Simulation summary

compound	space group	case	theory	result
Rh₃Te₈ (rhodium telluride)	R3̄, No. 148	P at the Te position (4-fold site), on 1 of 24 sublattice sites	HSE06 hybrid DFT	mean density of states in a window of roughly ±0.4 eV centred on E_F 0.226 states/eV per atom
intermetallic WRh₈	I4/mmm, No. 139	-	DFT (PBEsol)	mean density of states in a window of roughly ±0.2 eV centred on E_F 0.975 states/eV per atom; arithmetic mean of the Voigt and Reuss shear moduli 171.7 GPa; Hill Young's modulus E_H 432.6 GPa; elastic modulus C11 551.8 GPa; elastic modulus C12 125.0 GPa; elastic modulus C13 220.0 GPa